DFT results

surface reaction CH₂CH_ads → C₂H₂_ads + H_ads on single-crystal W(110)
functional: optB88-vdW//rev-vdW-DF2
remark: not checked against measurements
reaction energy E_rxn, non-interacting separate adsorbates: -1.26 eV

the reaction CHNH2* → CHNH* + H* on Al-terminated Al3Ta(110)
functional: optB88-vdW//rev-vdW-DF2
remark: not checked against measurements
reaction energy E_rxn, non-interacting separate adsorbates: 0.11 eV

a-SiO₂ surface at a coverage of 4.1 Si-CH₃ nm⁻², etch step (*O)3Si(CH3) + HF(g) + H2O(g) → (*O)3SiF + CH4(g) + H2O(g) (HF replacing CH3, with H2O as the proton's relay), Si site with initial Si-O bond lengths of 1.61, 1.64 and 1.66 Å and Si-C of 1.84 Å, cleavage of the 1.84 Å bond, 1.45 nm² surface cell
functional: HSE06-D3(BJ)//r2SCAN+rVV10
remark: not checked against measurements; may include the release of crowding strain; one patch of a glass that a learned potential made; one site of one small amorphous model
overall reaction energy (isolated reactants to isolated products): -1.55 eV
ΔE_rxn from isolated reactants to adsorbed products (before desorption): -2.05 eV
desorption energy E_des of both gas-phase products: 0.50 eV

surface reaction CH₂_ads → CH_ads + H_ads on single-crystal Ir(211)
functional: r2SCAN+rVV10//rev-vdW-DF2
remark: not checked against measurements
reaction energy E_rxn, non-interacting separate adsorbates: -0.51 eV

the reaction CH2* → CH* + H* on Pt(111)
functional: rev-vdW-DF2
remark: not checked against measurements
reaction energy E_rxn, non-interacting separate adsorbates: -0.62 eV

the reaction CH3C(CH)N* → CH3C(C)N* + H* on Mo(321)
functional: RPBE//rev-vdW-DF2
remark: not checked against measurements
reaction energy E_rxn, non-interacting separate adsorbates: -0.37 eV

surface reaction CNH₂_ads → CNH_ads + H_ads on NiSi(010) terminated by both Ni and Si atoms (axis convention b < a < c)
functional: r2SCAN+rVV10//rev-vdW-DF2
remark: not checked against measurements
reaction energy E_rxn, non-interacting separate adsorbates: 0.07 eV

hydroxylated m-ZrO₂(1̄11), bridging OH coverage 4.5 nm⁻², reaction O-H* + Hf(NMe2)4 → O-Hf(NMe2)3* + HNMe2 (Hf(NMe2)4 = tetrakis(dimethylamido)hafnium) at a full inhibitor layer of acetylacetone (enol) (bound by Hacac + OH* → C5H7O2* + H2O; 3.0 per nm²), slab cell with a surface area of 1.33 nm²
functional: r2SCAN+rVV10
remark: not checked against measurements; the separated products may be too high
overall reaction energy, separated reactants to separated products: 0.94 eV

surface reaction Mo(NH₃)Br(ads) → Mo(NH₃)(ads) + Br(ads) on the Mo/N-terminated (001) plane of β-Mo₂N
functional: RPBE//rev-vdW-DF2
remark: this method puts whole depositions too far uphill
reaction energy E_rxn, non-interacting separate adsorbates: 0.19 eV

surface reaction CF₃C(O)₂CC(CF₃)O_ads → CF₃C(O)CC(CF₃)O_ads + O_ads on single-crystal Rh(211)
functional: r2SCAN+rVV10//rev-vdW-DF2
remark: not checked against measurements; the slab's lower magnetic state isn't used
reaction energy E_rxn, non-interacting separate adsorbates: -0.63 eV

reaction Ta(CH3NCH2)(N(CH3)2)4* → Ta(N(CH3)2)4* + CH3NCH2* on Si-terminated TaSi2(10-12)
functional: rev-vdW-DF2
remark: this method puts whole depositions too far uphill
reaction energy E_rxn, non-interacting separate adsorbates: -1.36 eV

bare TiN(100), reaction [C4H9S]* + MoCl5 → Cl* + [C4H9S]MoCl4* at a full inhibitor layer of butanethiol (bound by BuSH → C4H9S* + ½ H2; 5.6 per nm²), 1.78 nm² cell
functional: r2SCAN+rVV10
remark: not checked against measurements; in the adsorbed product the ligand only bridges to the surface; other bonds change too; the reference layer relaxed to a lower form
energy of the adsorbed products relative to the separated reactants: 0.03 eV

surface reaction CH₃C(CH₂)OH_ads → CH₃C(CH)OH_ads + H_ads on single-crystal Ru(0001)
functional: rev-vdW-DF2
remark: not checked against measurements
reaction energy E_rxn, non-interacting separate adsorbates: -0.41 eV

*SiCl₂SiCl₃ → *SiCl₃ + *SiCl₂ on the Si-terminated (111) facet of NiSi₂
functional: optB88-vdW//rev-vdW-DF2
remark: not checked against measurements
reaction energy E_rxn, non-interacting separate adsorbates: -0.24 eV

CH₂CHCH₂(ad) → CH₂CHCH(ad) + H(ad) on Co/Si-terminated CoSi(100) precovered with 13.7 × 10¹⁴ Si atoms/cm², lateral cell area: 1.17 nm²
functional: r2SCAN+rVV10//rev-vdW-DF2
remark: not checked against measurements; the surface itself rearranges; the layer rearranges into a higher form than its reference, and a lower one may exist; the slab's lower magnetic state isn't used
reaction energy E_rxn, non-interacting separate adsorbates: 0.47 eV

SiCl₃I* → SiCl₂I* + Cl* on the Si-terminated tetragonal MoSi₂(112) surface
functional: rev-vdW-DF2
remark: not checked against measurements
reaction energy E_rxn, non-interacting separate adsorbates: -1.50 eV

a-HfO₂ with a surface OH coverage of 6.7 per nm², reaction O-H* + HfI4 → O-HfI3* + HI at a full inhibitor layer of bis(dimethylamino)dimethylsilane (bound by SiMe2(NMe2)2 + H* → SiC4H12N* + C2H7N; 1.7 per nm²), slab cell with a surface area of 1.19 nm²
functional: r2SCAN+rVV10
remark: not checked against measurements; includes a rearrangement of the surface; one patch of a glass that a learned potential made; other bonds change too
overall reaction energy, separated reactants to separated products: -2.38 eV

scission of surface-bound HCOOH into surface-bound HCO and OH on Co(0001)
functional: optB88-vdW//rev-vdW-DF2
remark: not checked against measurements
reaction energy E_rxn, non-interacting separate adsorbates: -0.36 eV

HCO_ads → CO_ads + H_ads on silicon-terminated NbSi₂(101̄2)
functional: optB88-vdW//rev-vdW-DF2
remark: not checked against measurements
reaction energy E_rxn, non-interacting separate adsorbates: -0.21 eV

the reaction Ni(CH2CHCH)* → Ni* + CH2CHCH* on Ni(111)
functional: r2SCAN+rVV10//rev-vdW-DF2
remark: this method puts whole depositions too far uphill
reaction energy E_rxn, non-interacting separate adsorbates: 0.14 eV

organosilicate glass (SiCOH) with two methyl groups to three Si (modelled as Si27C18O45H54), reaction Si-O + H2 → Si-H + H-O of one molecule with one Si-O bond, at one 1.64 Å bond picked as typical, with the attacked Si bonded to 3 O and 1 C, and the leaving O to 2 Si at an angle of 134° to the bond
functional: rev-vdW-DF2 on r2SCAN+rVV10 geometries
remark: the same calculation in r2SCAN+rVV10 missed its lab check on reaction energies; the glass is a bond-switching model
reaction energy ΔE referenced to the isolated molecule and the bare glass, negative if favorable: 1.13 eV

NiAl(110) with 1.1 Cl per nm² on its terrace, etch step *Al + *Cl → AlCl(g) (the Al is an adatom, and takes Cl from the terrace), 0.92 nm² cell
functional: RPBE//r2SCAN+rVV10
remark: not checked against measurements
reaction energy to the separated products: 0.45 eV
energy of reaction to the adsorbed products, desorption energy not included: -1.52 eV
ΔE_des of the gaseous product: 1.97 eV

otherwise H-terminated Si(001)-(2×1), reaction SnCl4(g) → SnCl3* + Cl* (dissociative adsorption) at neighbouring atoms of two dimers in one row (bare Ge and bare Ge), lateral cell area of 2.36 nm²
functional: RPBE//r2SCAN+rVV10
remark: not checked against measurements
energy of the product relative to the separated reactants: -1.78 eV

reaction CHCHC* → CHC* + CH* on Si/Ti-terminated C54-TiSi2(131) (axes a < b < c)
functional: rev-vdW-DF2
remark: not checked against measurements
reaction energy E_rxn, non-interacting separate adsorbates: 0.20 eV